At the r²SCAN+rVV10 level, Bi3Y10Sb3 (space group P-62m, no. 189) shows a d ln μ/d ln V of the magnetic moment μ of 2.39 and an incompressibility K of 67.5 GPa.
According to r²SCAN, NiFeLaSi2 (space group I-4m2, no. 119) has a d ln μ/d ln V of the magnetic moment μ of 1.08 and an incompressibility K of 110 GPa.
At the r²SCAN level, Mn2FeIr9 (space group P4/mmm) shows a d ln μ/d ln V of the magnetic moment μ of 1.15 and an incompressibility K of 291 GPa.
According to r²SCAN, ZnTiMg14 (space group P-6m2, no. 187) has a d ln μ/d ln V of the magnetic moment μ of 0.75 and an incompressibility K of 43.4 GPa.
According to r²SCAN, La2TaRh3As4 (space group P-4m2) has a d ln μ/d ln V of the magnetic moment μ of 1.40 and an incompressibility K of 136 GPa.
According to r²SCAN, RuY2Ge2 (space group C2/m, no. 12) has a d ln μ/d ln V of the magnetic moment μ of -1.61 and an incompressibility K of 103 GPa.
According to r²SCAN, IrNiSrAs2 (space group I-4m2, no. 119) has a d ln μ/d ln V of the magnetic moment μ of 0.93 and an incompressibility K of 81.0 GPa.
At the r²SCAN+rVV10 level, MgCa3P (space group P2_1/m, no. 11) shows a d ln μ/d ln V of the magnetic moment μ of 0.30 and an incompressibility K of 32.3 GPa.
According to r²SCAN, Mn4Se2S3 (space group C2/m, no. 12) has a d ln μ/d ln V of the magnetic moment μ of 0.23 and an incompressibility K of 59.4 GPa.
At the r²SCAN level, GaV2C (space group R-3m, no. 166) shows a d ln μ/d ln V of the magnetic moment μ of 9.98 and an incompressibility K of 164 GPa.
At the r²SCAN level, Zn2Rh4Sr3 (space group C2/m, no. 12) shows a d ln μ/d ln V of the magnetic moment μ of 6.51 and an incompressibility K of 72.4 GPa.
At the r²SCAN level, Fe6MnGe (space group P-6m2, no. 187) shows a d ln μ/d ln V of the magnetic moment μ of 0.86 and an incompressibility K of 137 GPa.